- Rb2P3 (space group Fmmm, no. 69), V(P)^0 center (site 2 of 2), 30-atom supercell, P-rich conditions: DFT (PBEsol) formation energy E_f 1.73 eV
- CoAlSi (space group F-43m, no. 216), Co(Al)^0 center, 24-atom supercell, referenced to the pure elements: DFT (LDA) (remark: doubtful: it includes the strain energy of another functional's geometry) formation energy E_f 0.73 eV
- Co5B2Si (space group Fmmm), neutral B-on-Co antisite (4-fold site), 32-atom cell, from the pure elements: DFT (PBEsol) (remark: doubtful: it relaxed to a cell whose proportions differ from the given one's by over 8%) formation energy E_f 0.28 eV
- TiCu3S4 (space group P-43m), neutral Ti vacancy, 32-atom cell, from the pure elements: DFT (PBEsol) formation energy E_f 5.44 eV
- ordered Zr3Ga0.5Al0.5 (space group P-6m2, no. 187), V(Zr)^0 center (site 2 of 2), 24-atom supercell, referenced to the pure elements: r2SCAN+SOC formation energy E_f 1.88 eV
- ordered Zr0.25Ti0.75Si0.875Ge0.125 (space group Cm, no. 8), V(Ti)^0 center (site 5 of 5), 32-atom supercell, referenced to the pure elements: DFT (PBEsol) formation energy E_f 3.60 eV
- AgAuSn (space group F-43m, no. 216), Au(Sn)^0 center, 24-atom supercell, referenced to the pure elements: DFT (PBEsol) formation energy E_f 1.10 eV
- Mo4NiCuAl10 (space group Pmmm, no. 47), Mo(Al)^0 center (next to 8 Al and 4 Mo), 32-atom supercell, referenced to the pure elements: PET-OMat-S (machine-learned potential) formation energy E_f 1.44 eV
- TiNbWN3 (space group P-6, no. 174), V(W)^0 center, 36-atom supercell, referenced to the pure elements: DFT (r2SCAN) formation energy E_f 2.38 eV
- Mo7Ag (space group C2/m), neutral Mo-on-Ag antisite, 32-atom cell, Ag-rich: PET-MAD-S 1.6 (machine-learned potential) formation energy E_f -2.17 eV
- MgRh4Zn2In (space group P4/mmm, no. 123), In(Zn)^0 center (site 2 of 2), 32-atom supercell, referenced to the pure elements: BEEF-vdW formation energy E_f -0.17 eV
- HfIrRh2 (space group P4/mmm, no. 123), Rh(Hf)^0 center, 32-atom supercell, referenced to the pure elements: hybrid DFT (HSE06) (remark: doubtful: it includes the strain energy of another functional's geometry) formation energy E_f 4.19 eV